{"formula": "Ca-Ag-Pt compound Ca2AgPt3", "sg": "R-3m", "xc": "PET-OMat-S (machine-learned potential)", "E_f [eV per atom]": -0.78}
{"formula": "ordered Mg0.25Zn0.75S", "sg": "P-4m2", "xc": "r²SCAN", "E_f [eV per atom]": -1.16}
{"formula": "vanadium boride (VB)", "sg": "I41/amd", "xc": "DFT-LDA", "remark": "doubtful: it includes the strain energy of another functional's geometry", "E_f [eV per atom]": -0.89, "measured": "VB (Cmcm): formation enthalpy -138.49 kJ/mol (298 K)"}
{"formula": "Ti2WB6", "sg": "R-3m", "xc": "HSE", "E_f [eV per atom]": -0.86}
{"formula": "NbTaP2O10", "sg": "Amm2", "xc": "HSE", "E_f [eV per atom]": -2.37}
{"formula": "BaZnGaSi2", "sg": "I-4m2", "xc": "r²SCAN", "E_f [eV per atom]": -0.32}
{"formula": "SnHg2SiP4", "sg": "I-4", "xc": "N12", "E_f [eV per atom]": -0.02}
{"formula": "Al3In3N5Sb", "sg": "Cm", "xc": "PET-OMAD-S (machine-learned potential)", "E_f [eV per atom]": -0.43}